{"compound": "CaSi2Al2", "space_group": "P4/nmm", "system": "at the lattice parameters of CaGa2Al2", "method": "r²SCAN+SOC", "calculated VBM–CBM gap [eV]": 0.00, "observed": "unstrained CaSi2Al2 (CaSi2Al2 type, P-3m1): band gap 0 eV (a metal, no gap)"}
{"compound": "Y2C electride", "space_group": "R-3m", "method": "HSE06", "remark": "without LO-TO splitting", "highest-frequency Γ mode without LO–TO splitting [cm⁻¹]": 401}
{"compound": "3R-MoSe2", "space_group": "R3m", "system": "+2.4% biaxial strain in the (0001) plane", "method": "vdW-DF-cx", "elastic strain energy [meV/atom]": 15.28, "half-trace of the in-plane stress tensor (compression negative) [GPa]": 4.812}
{"compound": "InAl3As2Sb2", "space_group": "R3m", "system": "at p = 6 GPa", "method": "HSE06", "remark": "without LO-TO splitting", "highest-frequency Γ mode without LO–TO splitting [cm⁻¹]": 404}